r2SCAN meta-GGA run on Ti3AlC(001)/a-HfO2/Ti3AlC(001) stack, Al atom (bonded to 1 O at 1.90 Å and 7 Ti at 2.61 to 3.11 Å; 3.2 Å from the defect's centre; in the electrode's outer plane) at Al on Hf's site (2.9 Å into the amorphous HfO2 from the electrode's outer plane) in a stack (remark: one small model of the interface; includes a wider rearrangement of the stack; the stack's own moments are left out) finished: ground-state QTAIM charge of Al = -0.48 e